Calculations on AlGa2P3 (I-4m2, #119) (+3% biaxial (001) strain at constant perpendicular cell length) with GW (G0W0@PBE) yield a calculated band gap of 2.06 eV.
With GW (G0W0@PBE), we obtain for Sn2S3Se (P3m1) a calculated band gap of 1.23 eV.
When CuBr (cubic, F-43m) is measured, the band gap is 2.94 eV (293 K). Calculations on β-CuBr (P63mc, #186) with r2SCAN yield a calculated band gap of 0.93 eV.
With r2SCAN, we obtain for ordered In0.5Ga0.5P0.75Sb0.25 (Cmm2, #35) (Ima2-type ordering) a calculated band gap of 0.38 eV.
With PBEsol, we obtain for SrAl2TiO6 (R32, #155) a calculated band gap of 1.93 eV.
With GW (G0W0@PBE), we obtain for PbSiP2 (R3m, #160) a calculated band gap of 0.49 eV.
With TPSS, we obtain for Tl3SbBr6 (Fm-3m) (at 6 GPa) a calculated band gap of 0.00 eV.
In experiments on SrTiO3 (Pm-3m), the band gap is 3.2 eV (bulk). Calculations on cubic SrTiO3 (Pm-3m) (started as Pmmm) with GW (G0W0@PBE) yield a calculated band gap of 3.30 eV.
With r2SCAN, we obtain for Ba3Ti2SnO9 (P4/mmm) a calculated band gap of 2.11 eV.
Calculations on an isolated sheet of GeCrTe3 with LDA yield a calculated band gap of 0.28 eV.
Calculations on CsRbSnBr2Cl4 (I-4m2, #119) (+3% shear, axes [100] and [001]) with HSE06@PBE yield a calculated band gap of 3.18 eV.
With PBE, we obtain for PbGeSiN4 (Pm) (on the lattice of SnGeSiN4) a calculated band gap of 0.56 eV.